Computed values

Hg2ZnCdS4 (Cm), superlattice with 1/1 periodicity | r²SCAN | average volume per atom: 24.2 Å³ per atom
CdZn5Se6 (R3) | Stillinger-Weber (force field) | average volume per atom: 23.5 Å³ per atom
Zr3Cu2In (P4/mmm) | r²SCAN | average volume per atom: 18.9 Å³ per atom
AlGaN2 (P3m1), 3 + 3 superlattice | HSE06 | average volume per atom: 10.9 Å³ per atom